Calculations on tetragonal Ra₃FeO₅ (I4/mcm) with DFT-r2SCAN yield a crystal density of 8.03 g/cm^3, a decomposition energy ΔEd (compound minus competing phases) of 12 meV atom⁻¹ and an E_coh of 4.96 eV/atom.

With DFT-r2SCAN, we obtain for monoclinic GaNbO₄ (C2/m) a crystal density of 5.04 g/cm^3, a decomposition energy ΔEd (compound minus competing phases) of -11 meV atom⁻¹ and an E_coh of 6.00 eV/atom.

Calculations on orthorhombic BiIrS (Pca2₁) with r2SCAN+D4 yield a crystal density of 12.25 g/cm^3 and a decomposition energy ΔEd (compound minus competing phases) of 19 meV atom⁻¹. In the lab, BiIrS (pyrite type, P213) shows a density of 12.41 g/cm³ (298 K, ordered, X-ray density).

With DFT-r2SCAN, we obtain for Pt3Au2Ga6Al4 (R-3m) a crystal density of 9.37 g/cm^3, a decomposition energy ΔEd (compound minus competing phases) of 6 meV atom⁻¹, an E_coh of 4.30 eV/atom and a D(EF) of 0.34 per eV per atom.

Calculations on monoclinic TaMoTe₄ (Pm) with r2SCAN+rVV10 yield a crystal density of 8.34 g/cm^3, a decomposition energy ΔEd (compound minus competing phases) of 22 meV atom⁻¹, an E_coh of 4.40 eV/atom and a D(EF) of 0.50 per eV per atom.

With DFT-r2SCAN, we obtain for trigonal K₂BaPo₂ (P3̄m1) a crystal density of 4.50 g/cm^3, a decomposition energy ΔEd (compound minus competing phases) of 47 meV atom⁻¹ and an E_coh of 2.98 eV/atom.

With r2SCAN+U, we obtain for monoclinic Li₂Mn₃Fe₂O₁₀ (Cm) a crystal density of 4.71 g/cm^3 and a decomposition energy ΔEd (compound minus competing phases) of 93 meV atom⁻¹.

Calculations on monoclinic NiTi₂S₄ (C2/m) with DFT-r2SCAN yield a crystal density of 4.12 g/cm^3, a decomposition energy ΔEd (compound minus competing phases) of 8 meV atom⁻¹, an E_coh of 5.03 eV/atom and a D(EF) of 0.32 per eV per atom.

With DFT-r2SCAN, we obtain for Ce2NiN2 (I4/mmm) a crystal density of 8.06 g/cm^3, a decomposition energy ΔEd (compound minus competing phases) of 4 meV atom⁻¹, an E_coh of 5.79 eV/atom and a D(EF) of 0.65 per eV per atom.

Calculations on half-Heusler LiMgBi with DFT-r2SCAN yield a crystal density of 5.13 g/cm^3, a decomposition energy ΔEd (compound minus competing phases) of -80 meV atom⁻¹ and an E_coh of 2.40 eV/atom.

Calculations on A-type Pu₂O₃ with DFT-r2SCAN yield a crystal density of 11.91 g/cm^3 and an E_coh of 6.37 eV/atom. When Pu2O3 (P-3m1) is measured, the density is 11.47 g/cm³ (β, hexagonal).

Calculations on cubic Sr₂SiS₄ (Fd3̄m) with DFT-r2SCAN yield a crystal density of 3.12 g/cm^3 and an E_coh of 4.42 eV/atom. Experiment gives Sr2SiS4 (monoclinic, P21/m) a density of 3.23 g/cm³ (X-ray density).

With DFT-r2SCAN, we obtain for tetragonal Tl₄(OCN)Cl₃ (P4mm) a crystal density of 6.50 g/cm^3, a decomposition energy ΔEd (compound minus competing phases) of 45 meV atom⁻¹ and an E_coh of 3.66 eV/atom.

With r2SCAN+U, we obtain for Li2NiMoO4 (P-1) a crystal density of 5.13 g/cm^3 and a decomposition energy ΔEd (compound minus competing phases) of 54 meV atom⁻¹.

With DFT-r2SCAN, we obtain for CaTaN2 (P63/mmc) a crystal density of 8.64 g/cm^3, a decomposition energy ΔEd (compound minus competing phases) of 74 meV atom⁻¹, an E_coh of 6.28 eV/atom and a D(EF) of 0.28 per eV per atom.

With DFT-PBE, we obtain for tetragonal BaIr₂As₂ (I4/mmm) a crystal density of 10.23 g/cm^3, a decomposition energy ΔEd (compound minus competing phases) of -31 meV atom⁻¹, an E_coh of 5.14 eV/atom and a D(EF) of 0.58 per eV per atom.

Calculations on cubic MgCo₂Sn (Fm3̄m) with DFT-PBE yield a crystal density of 7.58 g/cm^3, a decomposition energy ΔEd (compound minus competing phases) of 43 meV atom⁻¹, an E_coh of 3.73 eV/atom and a D(EF) of 0.40 per eV per atom.

With DFT-r2SCAN, we obtain for Sr2TiSnO6 (P21/c) a crystal density of 5.78 g/cm^3, a decomposition energy ΔEd (compound minus competing phases) of 7 meV atom⁻¹ and an E_coh of 5.82 eV/atom.

With r2SCAN+U, we obtain for tetragonal Cs₂V₂F₁₁ (I4/mmm) a crystal density of 3.21 g/cm^3 and a D(EF) of 0.72 per eV per atom.

With DFT-r2SCAN, we obtain for Li3Mn2Fe3O8 (P1) a crystal density of 3.87 g/cm^3 and an E_coh of 4.91 eV/atom.

Calculations on tetragonal SnGe₂N₄ (I4̄) with DFT-r2SCAN yield a crystal density of 5.70 g/cm^3, a decomposition energy ΔEd (compound minus competing phases) of 178 meV atom⁻¹ and an E_coh of 4.24 eV/atom.

Calculations on tetragonal CdSiP₂ (I4̄2d) with r2SCAN+rVV10 yield a crystal density of 3.99 g/cm^3, a decomposition energy ΔEd (compound minus competing phases) of -121 meV atom⁻¹ and an E_coh of 3.59 eV/atom. Measurements on CdSiP2 (I-42d) find a density of 3.97 g/cm³ (298 K, pycnometry).

With DFT-r2SCAN, we obtain for KFeMo2O8 (P-3m1) a crystal density of 3.49 g/cm^3 and an E_coh of 5.37 eV/atom. Experiment gives KFeMo2O8 (P-3c1) a density of 3.48 g/cm³ (X-ray density).

Calculations on cubic W (Im3̄m) with DFT-r2SCAN yield a crystal density of 19.19 g/cm^3, a decomposition energy ΔEd (compound minus competing phases) of -1 meV atom⁻¹, an E_coh of 7.97 eV/atom and a D(EF) of 0.38 per eV per atom. In the lab, it shows a density of 19.3 g/cm³ (bulk) and a cohesive energy of 8.81 eV per atom (sublimation energy at 0 K).